First-principles data

r2SCAN molecular dynamics predicts that the recoil ejection of O from the surface of reconstructed amorphous Al2O3 with F (PKA: O with 3 O–Al bonds to the surface, depth from topmost atom: 1.41 Å, E_PKA = 12.66 eV, direction: outward normal, cell: 1.11 nm², temperature: 0 K, one trajectory) (remark: a learned potential made the glass) has a force pulling the O atom back toward the surface at 58.94 fs of 0.45 eV/Å.